[PW91] SbAsN2, sheet, +2.25% biaxial strain in its plane: energy difference ΔE with respect to the unstrained lattice = 7.640 meV/atom, avg. in-plane σ2D (tension > 0) = 1.642 N/m